DFT results

According to LC-ωPBE-D3(BJ)/SMD//B3LYP-D4, the aqueous cleavage of the Ge-Ge bond of Ge(OH)2-Ge on an edge of a ten-atom cage cut from germanium and capped with H, as on a (100) face (a cluster model of germanium) by water (3 further explicit waters, in pure water, an alternative to the lowest path found, direct path with no adduct) (remark: this method missed its lab check; ωB97M-V's barriers for Ge and SiGe are far above those from measured etch rates) has a ΔG‡ at 25 °C (maximum rise in G from the reactants or any prior minimum) of 151.3 kJ/mol.
According to ωB97M-V/C-PCM//B3LYP-D4, the aqueous cleavage of the Cd-S bond of Cd(OH)(H2O)2-SH (a cluster model of CdS) by OH⁻ (3 further explicit waters, etchant at 1 mol/L, hydrolysis) (remark: this method missed its lab check; the metal has fewer neighbors than in many solids, so may react far more easily than its film; the metal may hold too few waters; ωB97M-V's barriers on metals are below measured ones) has a ΔG‡ at 25 °C (maximum rise in G from the reactants or any prior minimum) of 68.1 kJ/mol and a common logarithm of the transition-state theory (TST) rate per bond per second in 1 molar etchant at 25 °C of 0.9.
According to ωB97M-V/C-PCM//B3LYP-D4, HF-induced splitting of In(OH)2(H2O)-NHIn(OH)2(H2O) (InN model cluster) at its In–N bond with H3O⁺ as co-reactant under aqueous conditions (3 further explicit waters, etchant at 1 mol/L, its parts already together, a path on which the metal first binds the new group) (remark: this method missed its lab check; the metal has fewer neighbors than in many solids, so may react far more easily than its film; the metal may hold too few waters; ωB97M-V's barriers on metals are below measured ones; forms with a further bridge, which can be much lower, were left out) has a ΔG‡ at 25 °C (maximum rise in G from the reactants or any prior minimum) of 94.5 kJ/mol and a log10 of the reaction rate per bond in 1/s from the Eyring equation at 25 °C with the preassociated etchant complex at 1 M of -3.8.
At the r²SCAN-D4/SMD//B3LYP-D4 level, the aqueous cleavage of the Si-N bond of Si(NH2)F2-NHSiH3 (a cluster model of silicon nitride) by F⁻ with NH4⁺ (3 further explicit waters, etchant at 1 mol/L, its parts already together, an alternative to the lowest path found, associative path) (remark: this method missed its lab check; the vibrations don't confirm a saddle; ωB97M-V's Si-N barriers are far below those from measured etch rates) shows a ΔG‡ at 25 °C (maximum rise in G from the reactants or any prior minimum) of 26.3 kJ/mol.